Computed values

formula  space group  system  method  result
In$_3$Zr  I4/mmm  -  DFT-r2SCAN  density 8.12 g/cm³; energy above competing phases -12 meV/atom; cohesive energy 3.55 eV/atom; states at Fermi level 0.28 per eV per atom
AuS$_2$V  P6$_3$/mmc  spin-paired calculation  DFT-r2SCAN  bulk modulus 115 GPa